DFT results

[PBEsol+D3(BJ)] orthorhombic Li2 O1 [Pnma], under uniaxial strain of +1.5% in the [001] direction, other dimensions fixed (remark: doubtful: the differences between the cells may be largely numerical noise or rounding): electron effective mass m* = 0.75 mₑ